Within HSE, Ca on Hf's site next to In on Hf's site in monoclinic HfO2 in P21/c is found to have a metastable trap level Et − Ev (2-/3-) of 1.23 eV and a metastable trap depth Ec − Et (2-/3-) of 4.46 eV.